| formula | space group | theory | result |
|---|---|---|---|
| Hg₄Cr₃Cs₃Sb₅ | No. 38 | r2SCAN | formation energy per atom -0.20 eV atom⁻¹ |
| FeCrF6 | Imma | r2SCAN+U | mass density 2.72 g cm⁻³ |
| VMgKO₄ | No. 82 | r2SCAN | volume per atom 17.3 Å³ per atom |
| Cu3Al | I4/mmm | r2SCAN | mass density 7.50 g cm⁻³; cohesive energy per atom 4.02 eV atom⁻¹; electronic DOS g(EF) 0.31 per eV per atom |
| LiClO4 | P-43m | r2SCAN | calculated bandgap 6.42 eV |
| CaRbAs | No. 129 | r2SCANh | net magnetic moment μ 0.00 Bohr magnetons per atom |
| Zn₄Pd₃ | No. 71 | r2SCAN | mass density 9.90 g cm⁻³; formation energy ΔEcp relative to the most competing phases 15 meV/atom; cohesive energy per atom 3.12 eV atom⁻¹; electronic DOS g(EF) 0.23 per eV per atom |
| NiGdB₄ | No. 65 | r2SCAN | mass density 7.33 g cm⁻³; formation energy ΔEcp relative to the most competing phases 87 meV/atom; cohesive energy per atom 6.10 eV atom⁻¹; electronic DOS g(EF) 0.30 per eV per atom |
| V₂K₄O₇ | No. 2 | r2SCAN | net magnetic moment μ 0.00 Bohr magnetons per atom |
| PoTe₂ | No. 164 | r2SCAN+rVV10 | mass density 7.26 g cm⁻³; formation energy ΔEcp relative to the most competing phases -13 meV/atom; cohesive energy per atom 2.50 eV atom⁻¹ |
| IrHfSi | No. 198 | PBE | volume per atom 18.1 Å³ per atom |
| Sn2TeS6 | P-31m | PBE | volume per atom 28.4 Å³ per atom |
| half-Heusler BiNiSc | - | HSE06 | calculated smallest direct band-gap energy Eg,dir 1.30 eV |
| Cu₁₇La₂ | No. 166 | r2SCAN | mass density 8.46 g cm⁻³; formation energy ΔEcp relative to the most competing phases 16 meV/atom; cohesive energy per atom 3.98 eV atom⁻¹; electronic DOS g(EF) 0.50 per eV per atom |
| Ca3Mn2O7 | Cmc21 | r2SCAN+U | largest altermagnetic band splitting 0.12 eV; average AM spin splitting 0.015 eV; stabilization energy of the best altermagnetic state over the best non-altermagnetic state -0.1 meV per magnetic atom |
| K₂SiH₆ | No. 164 | HSE06 | calculated smallest direct band-gap energy Eg,dir 3.08 eV |